DFT results

compound & space group & functional & result \\
\hline
tetragonal Ca$_{3}$Fe$_{2}$Hf$_{2}$O$_{12}$Si & I4$_{1}$/acd & r²SCAN+U & electron effective mass along c 18 m_0 \\
TlTaSi3O9 & P-6c2 & r2SCAN & electron mass m* in the basal (ab) plane 19 m_0; electron effective mass along c 1.1 m_0 \\